Computed values

r²SCAN+rVV10//rev-vdW-DF2 run on HCHO adsorbed on Al-terminated Al3Ti(110) (remark: the same calculation in rev-vdW-DF2 missed its lab check) finished: adsorption energy (negative if bound) = -1.69 eV, formation energy (against CH4(g), H2O(g) and H2(g)) = 0.92 eV